Calculated properties

When near-interface Ti_Si in SiO<sub>2</sub>/4H-SiC (polar faces) (4H-SiC(000-1)/SiO<sub>2</sub>, C face, interface 2, 1.3 Å inside the SiC, site coordination 4 C) is calculated with HISS (remark: one site in one model; includes a wider rearrangement of the stack; not converged with the cell's size; its depth differs with its charge), the effective correlation energy U_eff at charge state -2 is 1.45 eV.